Calculated properties

With ωB97X-D3(BJ), we obtain for an intermediate of the gas-phase ligand exchange Ti(CH3)Cl3 + AlH(CH3)2 → TiHCl3 + Al(CH3)3 (singlet, with both the old and the new bonds) a S − S(separated reactants) at 298 K and 1 bar of -177.4 J/(mol K), a Ti–Al bond length (additional bond between the reactants) of 2.81 Å, a Mayer bond order (MBO) of the additional Ti–Al bond linking the reactants of 0.29, a H–Al bond length (additional bond between the reactants) of 2.00 Å, a Mayer bond order (MBO) of the additional H–Al bond linking the reactants of 0.14 and a sum of Hirshfeld atomic charges Σq over the fragment from reactant 1 of 0.00 e.

With ωB97X-D3(BJ), we obtain for the product complex of the gas-phase ligand exchange MoOF4 + TiCl4 → MoOClF3 + TiCl3F (singlet) a S − S(separated reactants) at 298 K and 1 bar of -159.1 J/(mol K), a F–Ti bond length (additional bond between the reactants) of 2.23 Å, a Mayer bond order (MBO) of the additional F–Ti bond linking the reactants of 0.21 and a sum of Hirshfeld atomic charges Σq over the fragment from reactant 1 of -0.03 e.

With ωB97X-D3(BJ), we obtain for the reactant complex of the gas-phase protolysis Al(CH3CH(CH3)O)(CH3)2 + CH3SH → Al(CH3CH(CH3)O)(CH3S)(CH3) + CH4 (singlet) a S − S(separated reactants) at 298 K and 1 bar of -176.5 J/(mol K) and a sum of Hirshfeld atomic charges Σq over the fragment from reactant 1 of -0.28 e.

With ωB97X-D3(BJ), we obtain for the initial complex formed between IrH(PF₃)₃ and CH₃OH in the gas phase before the oxidative-addition step that yields IrH₂(CH₃O)(PF₃)₃ (singlet) a S − S(separated reactants) at 298 K and 1 bar of -164.5 J/(mol K) and a sum of Hirshfeld atomic charges Σq over the fragment from reactant 1 of -0.18 e.

With ωB97X-D3(BJ), we obtain for the reactant complex (RC) for the ligand-exchange reaction MoO₂(C₂H₅)Br + Zn(C₂H₅)₂ → MoO₂(C₂H₅)₂ + Zn(C₂H₅)Br in the gas phase (singlet) a S − S(separated reactants) at 298 K and 1 bar of -189.9 J/(mol K) and a sum of Hirshfeld atomic charges Σq over the fragment from reactant 1 of 0.11 e.

With ωB97X-D3(BJ), we obtain for the reactant complex of the gas-phase protolysis Ta(NH2)3F2 + NH3 → Ta(NH2)4F + HF (singlet) a S − S(separated reactants) at 298 K and 1 bar of -136.5 J/(mol K) and a sum of Hirshfeld atomic charges Σq over the fragment from reactant 1 of -0.26 e.

With ωB97X-D3(BJ), we obtain for the pre-reaction complex of the gas-phase protolysis W(CH₃O)₂Br₃ + CH₃OH → W(CH₃O)₃Br₂ + HBr (doublet) a S − S(separated reactants) at 298 K and 1 bar of -172.5 J/(mol K), a sum of Hirshfeld atomic charges Σq over the fragment from reactant 1 of -0.22 e and a sum of atomic spin populations over the first reactant of 0.98.

Calculations on the product complex of the gas-phase ligand exchange Mo(CH2CHCH2)Cp(CO)2 + SiH2Cl2 → MoHCp(CO)2 + SiHCl2CH2CHCH2 (singlet) with ωB97X-D3(BJ) yield a S − S(separated reactants) at 298 K and 1 bar of -162.2 J/(mol K), a Mo–Si bond length (additional bond between the reactants) of 2.47 Å, a Mayer bond order (MBO) of the additional Mo–Si bond linking the reactants of 0.72, a Mo–H bond length (additional bond between the reactants) of 1.72 Å, a Mayer bond order (MBO) of the additional Mo–H bond linking the reactants of 0.55 and a d(C–H) of the shorter extra bond linking the two reactants of 1.91 Å.

Calculations on the product complex of the gas-phase ligand exchange W((CH3)3CN)2(N(CH3)2)2 + BH3 → WH((CH3)3CN)2(N(CH3)2) + BH2N(CH3)2 (singlet) with ωB97X-D3(BJ) yield a S − S(separated reactants) at 298 K and 1 bar of -198.9 J/(mol K), a N–B bond length (additional bond between the reactants) of 1.60 Å, a Mayer bond order (MBO) of the additional N–B bond linking the reactants of 0.74 and a sum of Hirshfeld atomic charges Σq over the fragment from reactant 1 of 0.29 e.

Calculations on the post-reaction complex of the ligand exchange W(CH₃)₃Cl₃ + Al(CH₃)₃ → W(CH₃)₄Cl₂ + Al(CH₃)₂Cl in the gas phase (singlet) with ωB97X-D3(BJ) yield a S − S(separated reactants) at 298 K and 1 bar of -208.8 J/(mol K), a Cl–Al bond length (additional bond between the reactants) of 2.27 Å, a Mayer bond order (MBO) of the additional Cl–Al bond linking the reactants of 0.66 and a sum of Hirshfeld atomic charges Σq over the fragment from reactant 1 of 0.09 e.

Calculations on the reactant complex of the gas-phase silylation MoO2(acac)2 + SiH2Cl2 → MoO2(SiHCl2)(acac) + Hacac (singlet; Hacac: acetylacetone (enol), acac: acetylacetonate) with ωB97X-D3(BJ) yield a S − S(separated reactants) at 298 K and 1 bar of -162.2 J/(mol K) and a sum of Hirshfeld atomic charges Σq over the fragment from reactant 1 of 0.07 e.

With ωB97X-D3(BJ), we obtain for the post-reaction complex of the ligand exchange InH₂(CH₃) + AlH₃ → InH₃ + AlH₂(CH₃) in the gas phase (singlet) a S − S(separated reactants) at 298 K and 1 bar of -149.7 J/(mol K), an In–Al bond length (additional bond between the reactants) of 2.74 Å, a Mayer bond order (MBO) of the additional In–Al bond linking the reactants of 0.31, an In–H bond length (additional bond between the reactants) of 1.92 Å, a Mayer bond order (MBO) of the additional In–H bond linking the reactants of 0.40 and a H–Al bond length (additional bond between the reactants) of 1.75 Å.